| Crystal | Space group | Case | Functional | Remark | Result |
|---|---|---|---|---|---|
| Ga9In2AlSe3S9 | P31m | - | MACE-MPA-0+D3(BJ) (machine-learned potential) | - | bulk modulus K 35 GPa |
| Mo5Ti(101) surface | P4/mmm | slab thickness = 9.0 Å | DFT-LDA | doubtful: it includes the strain energy of another functional's geometry | surface energy 3.58 J/m² |
| Ni(001) surface | - | slab thickness = 10.4 Å | DFT (PBEsol) | - | average nearest-neighbour interatomic distance 2.418 Å; geometric slab thickness excluding atomic radii 8.559 Å; minimum interatomic distance 2.404 Å |
| W3S5Se | - | neutral W vacancy (next to 4 S and 2 Se) in a sheet, 27-atom cell | DFT (PBE) | doubtful: the moment doesn't fit the electron count, so bands are partly filled on this k-mesh | calculated largest Eg near the Fermi energy 0.887 eV; calculated energy of the lowest unoccupied state relative to the highest occupied state 0.000 eV |